{"compound": "MgNiO2", "space_group": "R-3m", "system": "+1.2% biaxial strain in the (0001) plane", "method": "PW91", "conduction-band effective mass [m₀]": 1.87}
{"compound": "BiGaO4", "space_group": "P3121", "method": "DFT (PBE)", "conduction-band effective mass [m₀]": 0.40}
{"compound": "Hf2CaBaO6", "space_group": "Imm2", "method": "RPBE", "conduction-band effective mass [m₀]": 0.84}
{"compound": "MgZn6O7", "space_group": "Imm2", "system": "+1% biaxial strain in the (001) plane", "method": "PBE+D3(BJ)", "conduction-band effective mass [m₀]": 0.18}